DFT results

crystal & symmetry & case & functional & result \\
\hline
D022 NbAl3 & I4/mmm & - & r²SCAN+D3(BJ)-ATM & density of states within about 0.4 eV of the Fermi level 0.159 states/eV per atom \\
Ru$_4$PdSi$_5$ & P4/mmm, no. 123 & (110)-oriented surface, 8.3 Å slab & rMS-RPBEl & work function 4.79 eV \\
Pb$_4$CdSTe$_4$ & P-1, no. 2 & neutral missing Pb atom (next to 3 S and 3 Te), 30-atom host supercell, chemical potentials taken from the elemental phases & r²SCAN & defect formation energy 1.94 eV \\
Cd$_4$HgS$_4$Se & Imm2, no. 44 & (010)-oriented surface, 6.3 Å slab & r²SCAN & ionization energy 5.77 eV \\
Mn3Co & Fm-3m & (110) surface, 7.9 Å film & HSE & net moment 3.54 μB/atom \\
TaMnCo$_2$ & Fm-3m, no. 225 & (110)-oriented surface, 6.2 Å slab & r²SCAN & surface energy 2.82 J/m2 \\
Fe$_2$Pd$_6$Au & Fmmm, no. 69 & (001)-oriented surface, 11.7 Å slab & PBEsol+DMFT & largest lasting moment of a d shell in the paramagnet 3.065 μB; largest instantaneous moment of a d shell 3.143 μB \\
K$_2$SO$_3$ & P-3m1, no. 164 & Ba-on-K substitution (site 3 of 3), 1 out of 12 & GGA-PBEsol & net spin moment of the cell 1 μB; largest spin moment on one atom 0.141 μB \\
Na2LiPSe4 & I-4 & - & HSE & energy of formation -0.86 eV/atom \\
AlB2-type ScB$_2$ & - & P-on-B substitution, 1 out of 16 & HSE & density of states within about 0.4 eV of the Fermi level 0.225 states/eV per atom \\
NaAg$_2$Cl$_3$ & I4/mmm, no. 139 & (100)-oriented surface, 3.9 Å slab & HISS & ionization energy 7.36 eV \\
Ti$_3$Ge & Pm-3n, no. 223 & neutral missing Ge atom, 32-atom host supercell & HSE & density of states within about 0.4 eV of the Fermi level 1.039 states/eV per atom \\